Calculated properties

[RPBE//r²SCAN+rVV10] clean Si(001)-(2×1), reaction Sn (second layer) + Si (top layer) → Sn (top layer) + Si (second layer) (direct exchange between the top two layers; the two bonded atoms swap places directly, with no adatom or vacancy to help), 2.36 nm² slab cell (remark: not checked against measurements; a bare dimer is flat rather than buckled in some state): E_rxn = -0.49 eV, best-site reaction energy to the product, among the sites sampled = -0.78 eV
[HSE06] wurtzite gallium mononitride, F_N-Vac_Ga, charge +1, spin 1, about Cs symmetry, nucleus: N with 3 Ga at 1.92 to 1.93 Å, with the most spin, mean of 2 alike (remark: the ground state is unsure): ¹⁴N A-tensor eigenvalue of smallest magnitude = -0.69 MHz, intermediate-magnitude principal value of the ¹⁴N hyperfine tensor = -0.84 MHz, largest-magnitude principal value of the ¹⁴N hyperfine tensor = 55.9 MHz, core-polarization contribution to the ¹⁴N isotropic hyperfine coupling constant = -19.3 MHz
[PBE0-D3(BJ)//ωB97X-D3(BJ)] the gas-phase oxidative addition Pt(CH3)2(cod) + SiH2Cl2 → PtH(SiHCl2)(CH3)2(cod), cod: 1,5-cyclooctadiene (remark: the same calculation in ωB97M-V missed its lab check on transition metals' reaction enthalpies): enthalpy change of the reaction at 298 K = -22.1 kJ/mol
[ωB97M-V/SMD//B3LYP-D4] B–O bond scission by H2SO4(aq) in the B(OH)2-OSi(OH)3 cluster model of borosilicate glass, 3 additional explicit water molecules, 1 M preassociated etchant, associative pathway (remark: this method missed its lab check): gas-phase electronic contribution to ΔG‡ at 25 °C = -79.4 kJ/mol, continuum solvation component of the Gibbs free energy barrier at 25 °C = 66.4 kJ/mol, zero-point correction to the Gibbs free energy barrier at 25 °C = 9.5 kJ/mol, thermal enthalpy correction to ΔG‡ (excluding ZPE) at 25 °C = -5.3 kJ/mol, activation entropy term −TΔS‡ at 25 °C = 68.6 kJ/mol
[harmonic transition-state theory on r²SCAN+rVV10//rev-vdW-DF2] the reaction AlH3Cl* → AlH3* + Cl* on Ru(0001) (remark: the same calculation in rev-vdW-DF2 missed its lab check on barriers; DFT didn't follow the whole path): log10(kf/s⁻¹) at 200 °C = 3.5, log10(kf/s⁻¹) at 300 °C = 5.1, log10(kf/s⁻¹) at 400 °C = 6.2, base-10 logarithm of the per-site reverse rate constant in s⁻¹ at 300 °C and unit coverages = 8.7
[r²SCAN ΔSCF] a-InGaZnO (In:Ga:Zn = 4:2:3), O atom (of a hydroxyl; neighbours In at 2.22 Å (which has 6 O), In at 2.29 Å (6 O), In at 2.36 Å (7 O); H at 0.971 Å; 0.97 Å from the defect) at interstitial H (charge +1; as a hydroxyl; nearest metals In at 2.7 Å, Ga at 2.7 Å, In at 2.8 Å, In at 2.8 Å and Ga at 3.2 Å) (remark: a learned potential made the glass; without the cell's charged background, about 0.2 eV higher per unit of positive charge): O 1s core-level binding energy shift relative to the O average in the defect-free film = 1.94 eV
[a collision-limit estimate on ωB97M(2)//PBE0-D3(BJ)] gas-phase reaction Ta(NtBu)F3 → Ta(NtBu)F2 + F (remark: not checked against measurements): log10 of an upper bound on the high-pressure rate constant in s⁻¹ at 200 °C = -49.9, log10 of an upper bound on the high-pressure rate constant in s⁻¹ at 300 °C = -38.0, log10 of an upper bound on the high-pressure rate constant in s⁻¹ at 400 °C = -29.6
[PBEsol ΔSCF on HSE06 geometries] (001)Si/SiO2 structure, O atom (bonded to 2 Si at 1.57 to 1.80 Å with an angle of 144°; 3.6 Å from the defect's centre; 3.1 Å into the amorphous SiO2 from the interface) at an O dangling bond (backed by one Si) (charge -1; 4.0 Å into the amorphous SiO2 from the interface) in a stack (remark: atoms' shifts narrowly missed their lab check; one small model of the interface): O 1s core-electron binding energy shift (ΔCEBE), zeroed at the interior average of the amorphous SiO2 film without the defect = -2.46 eV, initial-state O 1s CLS vs. the mean line of the defect-free a-SiO2 interior = -2.08 eV, screening contribution to the O 1s binding-energy shift with respect to the average inside the a-SiO2 without the defect = -0.38 eV